L12 Ni3In by r2SCAN meta-GGA → electronic DOS in a window of about ±0.4 eV centered on the Fermi energy 0.731 states/eV per atom, DOS spin polarization near EF -52.93 %, largest atomic spin magnetic moment 0.348 μ_B
TaMn4Rh (F-43m), Ti_Mn, 1-in-16 replacement by TM (remark: doubtful: the average over energy may be far from the value at the Fermi level itself, and can even change the other way) → electronic DOS in a window of about ±0.4 eV centered on the Fermi energy 1.217 states/eV per atom
MgTaRuCo (F-43m), Ni_Co, 1-in-8 replacement by HSE06 hybrid DFT → electronic DOS in a window of about ±0.4 eV centered on the Fermi energy 0.223 states/eV per atom
RuIr2Co (I-4m2) by DFT-LDA → electronic DOS in a window of about ±0.4 eV centered on the Fermi energy 1.264 states/eV per atom
MoRh2Co (Amm2) by HSE06 hybrid DFT → electronic DOS in a window of about ±0.4 eV centered on the Fermi energy 0.438 states/eV per atom, DOS spin polarization near EF 9.79 %, largest atomic spin magnetic moment 2.091 μ_B
MgYAl4 (P-3m1) by HSE06 hybrid DFT → electronic DOS in a window of about ±0.4 eV centered on the Fermi energy 0.388 states/eV per atom
CaNiN (P42/mmc), Mg substituting for Ni, 1 in 8 by HSE06 hybrid DFT → electronic DOS in a window of about ±0.4 eV centered on the Fermi energy 0.107 states/eV per atom, DOS spin polarization near EF -90.28 %, largest atomic spin magnetic moment 1.001 μ_B
BiGaSnTe (R3m), neutral Ga-on-Bi antisite, 28-atom cell by rVV10 → electronic DOS in a window of about ±0.4 eV centered on the Fermi energy 0.207 states/eV per atom
alpha-elemental chromium, Pd_Cr, 1-in-32 replacement by DFT (PBEsol) (remark: doubtful) → electronic DOS in a window of about ±0.4 eV centered on the Fermi energy 0.768 states/eV per atom, DOS spin polarization near EF 4.45 %, net spin magnetic moment per cell 1.481 μ_B, largest atomic spin magnetic moment 0.526 μ_B
Ti4CoNi3 (Amm2) by HSEsol → electronic DOS in a window of about ±0.4 eV centered on the Fermi energy 0.463 states/eV per atom
Hf5Fe2Au (I4/mcm) by r2SCAN meta-GGA → electronic DOS in a window of about ±0.4 eV centered on the Fermi energy 0.794 states/eV per atom
Sc3FeSi3 (C2/m), Hf substituting for Sc (10-fold site), 1 in 18 by r2SCAN meta-GGA → electronic DOS in a window of about ±0.4 eV centered on the Fermi energy 0.573 states/eV per atom
VRh (P4/mmm), Ni_Rh, 1-in-16 replacement by HSE12s (remark: doubtful: the cells may differ in a second way, such as a distortion that only some of them made, so their differences needn't come from the stated change) → electronic DOS in a window of about ±0.4 eV centered on the Fermi energy 0.754 states/eV per atom
AuBi (P63/mmc) by vdW-DF-cx → electronic DOS in a window of about ±0.4 eV centered on the Fermi energy 0.407 states/eV per atom
Nb2AlC MAX phase, Pb_Nb, 1-in-16 replacement by r2SCAN meta-GGA → electronic DOS in a window of about ±0.4 eV centered on the Fermi energy 0.373 states/eV per atom
Pt5NiAl9 (P3m1), Ni_Al^{×} (site 3 of 9), 45-atom supercell by r2SCAN+rVV10 → electronic DOS in a window of about ±0.4 eV centered on the Fermi energy 0.246 states/eV per atom
La2RhIn8 (Cmmm), Hg_In (site 1 of 3), 1-in-24 replacement by HSE06 hybrid DFT → electronic DOS in a window of about ±0.4 eV centered on the Fermi energy 0.336 states/eV per atom
Nb4N5 (I4/m), O_N (5-fold site), 1-in-20 replacement by WC → electronic DOS in a window of about ±0.4 eV centered on the Fermi energy 0.261 states/eV per atom
In4NAs3 (Amm2) by WC → electronic DOS in a window of about ±0.4 eV centered on the Fermi energy 0.183 states/eV per atom
Ti4Cr2C3N3 (P3m1), Si_C (site 3 of 3), 1-in-12 replacement by DFT (PBEsol) → electronic DOS in a window of about ±0.4 eV centered on the Fermi energy 0.354 states/eV per atom, DOS spin polarization near EF -5.80 %, net spin magnetic moment per cell 9.776 μ_B, largest atomic spin magnetic moment 2.016 μ_B
ZrTiSe3Te (Pm), Sb_Te (next to 2 Ti and 1 Zr), 1-in-4 replacement by optB88-vdW → electronic DOS in a window of about ±0.4 eV centered on the Fermi energy 0.376 states/eV per atom
Y2Cu2Ga (C2/m), neutral Y interstitial, 35-atom cell by HSE06 hybrid DFT → electronic DOS in a window of about ±0.4 eV centered on the Fermi energy 0.577 states/eV per atom
Fe (Fm-3m) by DFT (PBEsol) (remark: doubtful) → electronic DOS in a window of about ±0.4 eV centered on the Fermi energy 1.629 states/eV per atom
Ti5Cu3 (P4/mmm), V_Cu^{×} (site 1 of 2), 32-atom supercell by HSE06 hybrid DFT → electronic DOS in a window of about ±0.4 eV centered on the Fermi energy 0.630 states/eV per atom
Hf2AlGa5 (Cmmm) by DFT-LDA → electronic DOS in a window of about ±0.4 eV centered on the Fermi energy 0.307 states/eV per atom
Sr3Ni4Sb4 (I-42m), Ca_Sr, 1-in-9 replacement by DFT-LDA → electronic DOS in a window of about ±0.4 eV centered on the Fermi energy 0.665 states/eV per atom
In2BiSbO4 (P2/m) by r2SCAN meta-GGA (remark: doubtful) → electronic DOS in a window of about ±0.4 eV centered on the Fermi energy 0.157 states/eV per atom
A15 Ti3Pt by r2SCAN+rVV10 → electronic DOS in a window of about ±0.4 eV centered on the Fermi energy 1.143 states/eV per atom
LaYSeS (R3m) by N12-SX → electronic DOS in a window of about ±0.4 eV centered on the Fermi energy 0.337 states/eV per atom
Ti2MnRh2CuGa2 (P-4m2), Rh_Cu^{×}, 32-atom supercell by HSE06 hybrid DFT → electronic DOS in a window of about ±0.4 eV centered on the Fermi energy 0.247 states/eV per atom
Ta2NbV3N6 (P-6), Nb_Ta^{×} (site 1 of 2), 36-atom supercell by HSE06 hybrid DFT → electronic DOS in a window of about ±0.4 eV centered on the Fermi energy 0.152 states/eV per atom
YTiNbIr2 (I-4m2), Pt_Ir, 1-in-10 replacement by HSE06 hybrid DFT → electronic DOS in a window of about ±0.4 eV centered on the Fermi energy 0.520 states/eV per atom